Formula, Symmetry, Theory, Result, lab value
CoAl₃O₆, R3, "Meep, on r²SCAN with the gap of HSE06", wire-grid extinction ratio at 193 nm 15.7 dB; wire-grid transmittance at 193 nm 22 %, -
ordered Zr₀.₂₅Ti₀.₇₅N(100), Pm3̄m, r²SCAN, surface energy 1.45 J/m², -
ScInSe3, Cmc21, HSE06+D3, magnetic moment 0.00 μB per atom, -
Tm₂Ru, I4/mcm, r²SCAN, shear modulus 30 GPa; Young's modulus 82 GPa, -
ordered ZnSe₀.₂S₀.₈, I4̄m2, HSE06+D3, calculated least direct gap 3.14 eV; calculated band gap with spin-orbit coupling 3.06 eV; density 4.48 g/cm³; energy above competing phases 5 meV/atom, -
zircon-type gadolinium orthoarsenate(100), -, r²SCAN, ionization energy 7.71 eV, -
BaAgZn, P6̄m2, r²SCAN, density 5.93 g/cm³; energy above competing phases 20 meV/atom; cohesive energy 2.37 eV/atom; states at Fermi level 0.68 per eV per atom, -
chalcopyrite zinc tin diphosphide, I4̄2d, HSE06+D3, calculated least direct gap 1.91 eV; density 4.67 g/cm³; energy above competing phases -35 meV/atom, "band gap 1.66 eV (298 K, direct), density 4.527 g/cm³ (chalcopyrite, X-ray)"
NdTa3O9, P21/m, r²SCAN, shear modulus 93 GPa; Young's modulus 230 GPa, -
Ir₃Zn₅, Cmmm, r²SCAN, bulk modulus 194 GPa, -
Ba₄SI₃, P2/c, "r²SCAN+rVV10, from the optical spectrum", plasma energy of the free electrons 2.54 eV, -
Li2Tl2GeTe4, C222, DD-RSH-CAM with spin-orbit coupling, calculated excess of the least direct gap over the band gap by DD-RSH-CAM 0.10 eV, -
orthorhombic perovskite CaVO₃, -, HSE06, calculated band gap 1.66 eV, -
TiNb₅(010), C2/m, r²SCAN, surface energy 2.16 J/m², -
Ce₃GeTe₂(130), C2/m, r²SCAN, surface energy 0.91 J/m², -
Hf₂NbIn, P4/mmm, r²SCAN, volume 20.9 Å³ per atom, -